{"compound": "otherwise H-terminated Si(110)", "system": "band of the twist of SiH2 bonded to Cl and Ge (one mode per cell) at the reacting site after the step SiH2Cl2(g) → SiH2Cl* + Cl* (at two bonded surface atoms (bare Ge and bare Ge)), slab model with a cell area of 1.3 nm²", "method": "r2SCAN+rVV10", "remark": "not checked against measurements; this method's intensities are noisy on Si and Ge, and weak ones by twofold or more; the product may have lower forms", "IR intensity per cell with the field normal to the surface [km/mol]": 0.4}
{"compound": "amorphous SiO2 with 4.1 OH/nm²", "system": "band of the bend of OH bonded to Si (mixed with the Si-O stretch of OH bonded to Si; motion of the slab's own bonds; the higher in wavenumber of 2 such; one mode per cell) at the reacting site before the step O-H* + Si(nPr)Cl3 → O-Si(nPr)Cl2* + HCl, slab model with a cell area of 1.5 nm²", "method": "DFT (PBEsol)", "remark": "not checked against measurements; one small patch, and a learned potential made the glass; less sure, as it couples to atoms that were held", "IR intensity per cell with the field normal to the surface [km/mol]": 76}